MS1 run on Ta2CN [P-6m2, no. 187] finished: density of states within about 0.2 eV of the Fermi level = 0.495 states/eV per atom
PBEsol run on TaCo4Al3 [I4/mmm, no. 139], (100) surface plane, 10.2 Å film finished: density of states within about 0.2 eV of the Fermi level = 0.614 states/eV per atom, largest spin moment on one atom = 0.013 μB
r2SCAN+rVV10 run on MoNi2Zn [P4/mmm, no. 123], (110) surface plane, 5.6 Å film (remark: doubtful) finished: density of states within about 0.2 eV of the Fermi level = 0.817 states/eV per atom
HSE06 run on Zr3Mn3Ge2Si [P-62m, no. 189] finished: density of states within about 0.2 eV of the Fermi level = 0.265 states/eV per atom, spin polarisation near the Fermi level = 6.41 %, largest spin moment on one atom = 3.615 μB
r2SCAN run on BaZn [P6_3/mmc, no. 194], (10-10) surface plane, 12.0 Å film finished: density of states within about 0.2 eV of the Fermi level = 0.858 states/eV per atom
PBEsol run on Ti5Zn4Al [P4/mmm, no. 123], (101) surface plane, 8.3 Å film finished: density of states within about 0.2 eV of the Fermi level = 1.117 states/eV per atom, spin polarisation near the Fermi level = -1.99 %, largest spin moment on one atom = 1.059 μB
LDA run on YCu2Zn [Pnma, no. 62], (100) surface plane, 10.2 Å film finished: density of states within about 0.2 eV of the Fermi level = 0.468 states/eV per atom
PBEsol run on LaPtGe3 [P2/m, no. 10], (100) surface plane, 12.7 Å film finished: density of states within about 0.2 eV of the Fermi level = 0.447 states/eV per atom
HSEsol run on Zr3NbBi [C2/m, no. 12] finished: density of states within about 0.2 eV of the Fermi level = 0.532 states/eV per atom
r2SCAN run on Y5CN4 [R-3m, no. 166] finished: density of states within about 0.2 eV of the Fermi level = 0.217 states/eV per atom, shear modulus (Hill average) = 109.2 GPa, Young's modulus (Hill average) = 266.9 GPa, elastic constant C11 = 300.7 GPa, elastic constant C12 = 96.39 GPa, elastic constant C13 = 81.93 GPa
vdW-DF-cx run on LaY2In [I-4m2], (100) surface, 9.5 Å film finished: density of states within about 0.2 eV of the Fermi level = 1.427 states/eV per atom
HSEsol run on BaIrIn2 [R3m, no. 160], (11-20) surface plane, 9.3 Å film finished: density of states within about 0.2 eV of the Fermi level = 0.664 states/eV per atom
LDA run on OsO2Cl2 [I4/mmm, no. 139], 2D sheet, 2 layers (remark: doubtful) finished: density of states within about 0.2 eV of the Fermi level = 1.011 states/eV per atom, largest spin moment on one atom = 0.000 μB
HSE12 run on TiNi2Cu [P4/mmm, no. 123], (110) surface plane, 8.6 Å film finished: density of states within about 0.2 eV of the Fermi level = 0.331 states/eV per atom
PBEsol run on Ta3Nb2Fe [Cmmm, no. 65], (010) surface plane, 13.5 Å film finished: density of states within about 0.2 eV of the Fermi level = 0.985 states/eV per atom, spin polarisation near the Fermi level = 6.40 %, largest spin moment on one atom = 0.570 μB
HSE06 run on Zr2PdZn2 [P4/mbm, no. 127] finished: density of states within about 0.2 eV of the Fermi level = 0.535 states/eV per atom
optPBE-vdW run on Hf2WSi2 [P4/mbm, no. 127], (100) surface plane, 13.2 Å film finished: density of states within about 0.2 eV of the Fermi level = 0.645 states/eV per atom
PBEsol run on MnFe2Ni3 [Amm2, no. 38], (010) surface plane, 5.2 Å film finished: density of states within about 0.2 eV of the Fermi level = 1.181 states/eV per atom, largest spin moment on one atom = 3.723 μB
r2SCAN+SOC run on W5Ag2 [C2/m, no. 12], (110) surface plane, 13.1 Å film finished: density of states within about 0.2 eV of the Fermi level = 0.615 states/eV per atom
HSE06 run on Rh3Sn [Pm-3m, no. 221], (111) surface plane, 9.0 Å film finished: density of states within about 0.2 eV of the Fermi level = 0.483 states/eV per atom
PBEsol run on In2CoNiSb2 [R3m, no. 160], (11-20) surface plane, 8.7 Å film finished: density of states within about 0.2 eV of the Fermi level = 0.627 states/eV per atom
EV93 run on Co2AuCuSn4 [P-3m1, no. 164] finished: density of states within about 0.2 eV of the Fermi level = 0.607 states/eV per atom
HSE06 run on Ti4Ru5Ge [P4/mmm, no. 123] (remark: doubtful) finished: density of states within about 0.2 eV of the Fermi level = 0.129 states/eV per atom
HISS run on YNiGe3 [Cmmm, no. 65], (100) surface plane, 8.1 Å film finished: density of states within about 0.2 eV of the Fermi level = 0.344 states/eV per atom